Computed values

Q: What does HSE06+D3(BJ) give for Cu2SbAsS8 (C2) (remark: without LO-TO splitting)?
A: The ω_max(Γ) is 480 cm^-1.